We ran r2SCAN+rVV10 on a parallel bilayer of CdI2-type ZnBr2 on HfSe2 with its upper layer shifted 1/6 of the cell's long diagonal from AbC CaB stacking (in-plane positions lettered from the bottom up, anions as capitals, layers strained to match, AbC AbC corresponds to 1/3) (remark: not checked against measurements) and found that its stacking energy relative to AbC AbC is 40.64 meV per unit cell, its interlayer spacing d (between the facing atomic planes) is 3.556 Å and its dipole potential step (upper vacuum relative to lower vacuum) is 93.9 mV. When gaseous YCl2(NiPr2) (name: dichloro(diisopropylamido)yttrium) is calculated with G0W0@ωB97X-D3(BJ)//ωB97X-D3(BJ) (remark: not checked against measurements), the E_B of occupied level 13 (numbered from the HOMO, degenerate levels grouped) is 15.0 eV, the E_B of occupied level 14 (numbered from the HOMO, degenerate levels grouped) is 15.4 eV, the E_B of occupied level 15 (numbered from the HOMO, degenerate levels grouped) is 16.2 eV, the E_B of occupied level 16 (numbered from the HOMO, degenerate levels grouped) is 17.0 eV, the E_B of occupied level 17 (numbered from the HOMO, degenerate levels grouped) is 18.5 eV and the E_B of occupied level 18 (numbered from the HOMO, degenerate levels grouped) is 20.2 eV. When gaseous InF3(py) (name: trifluoro(pyridine)indium) is calculated with G0W0@ωB97X-D3(BJ)//ωB97X-D3(BJ) (remark: not checked against measurements), the E_B of occupied level 14 (numbered from the HOMO, degenerate levels grouped) is 17.7 eV, the E_B of occupied level 15 (numbered from the HOMO, degenerate levels grouped) is 19.3 eV, the E_B of occupied level 16 (numbered from the HOMO, degenerate levels grouped) is 22.0 eV, the E_B of occupied level 17 (numbered from the HOMO, degenerate levels grouped) is 25.0 eV, the E_B of occupied level 18 (numbered from the HOMO, degenerate levels grouped) is 25.8 eV and the E_B of occupied level 19 (numbered from the HOMO, degenerate levels grouped) is 26.7 eV. We ran rev-vdW-DF2//r2SCAN+rVV10 on the etch step F2(g) → F (on a further Si and a further Ge) + F (on the site's own Ge), with the surface's Si-Ge parted (the first reaction of F2 near the Ge-Ge back bond of (*Ge)GeF3; once the site has reacted with 2 F2) on Si₀.₅Ge₀.₅(100)-(2×1) with its dimer atoms each bearing one F (1.22 nm² surface cell) (remark: not checked against measurements; one random arrangement of the alloy) and found that its reactant adsorption energy before reaction (negative means binding) is -0.08 eV and its reaction energy from the separated reactants to the product is -5.79 eV.